Simulation summary

tetragonal La2 S3 Y1 (I4/mmm, no. 139) was studied in DFT (r2SCAN), where its unscreened intraband plasma energy equals 5.22 eV, its minimum unscreened plasma energy over polarizations equals 4.91 eV, its position of the lowest plasmon resonance equals 12.13 eV, its plasmonic FOM (−Re ε/Im ε) at 633 nm equals 1.9, its solar-weighted absorptance of an optically thick sample equals 34 % and its fraction of daylight transmitted by a 10-nm-thick film equals 77 %.